DFT results

Crystal  Symmetry  Theory  555 nm reflectivity contrast between light polarizations [points]
Cu$_{13}$Al$_2$SnS$_{16}$  No. 25  DFT-r2SCAN  1
In3SeS3  R3m  r2SCAN+rVV10  4
Sr$_3$LaO$_4$  No. 139  DFT-r2SCAN  4
AlW$_6$O$_{15}$F$_6$  No. 148  DFT-r2SCAN  18
YMg$_3$Hf$_{12}$C$_4$N$_{12}$  No. 166  DFT-r2SCAN  0
MgTi$_2$Ta$_2$N$_5$  No. 166  DFT-r2SCAN  11
Na$_3$AuB$_3$H$_3$  No. 204  DFT-r2SCAN  0
Tb$_7$P$_2$S$_6$  No. 225  DFT-r2SCAN  0